formula, space group, system, functional, minimum H-Pd distance [angstrom], minimum H-Si distance [angstrom]
Pd2Si, #189, "H interstitial defect, alternative low-energy configuration, H coordinated to 3 Pd and 1 Si, 1.66 Å from the closest Pd site of the defect-free lattice", DFT-r2SCAN, 1.77, 2.10